First-principles data

| Crystal | Space group | Theory | Result | experimental value |
|---|---|---|---|---|
| IPtSb | P42/mmc, #131 | r2SCAN+rVV10 | calculated Eg 0.00 eV | - |
| Mg4STe3 | Pmm2, #25 | hybrid DFT (HSE06) | calculated Eg 2.65 eV | - |
| MnNb35N18 | Cm | DFT-PBEsol | ΔEf -1.04 eV atom⁻¹ | - |
| AlGd | Pbcm, #57 | DFT (r2SCAN) | density 6.33 g cm⁻³; formation energy with respect to competing phases 26 meV/atom; cohesive energy 4.25 eV atom⁻¹; density of states at the Fermi level 0.58 per eV per atom | density = 6.374 g/cm³ (rhombic, X-ray density) |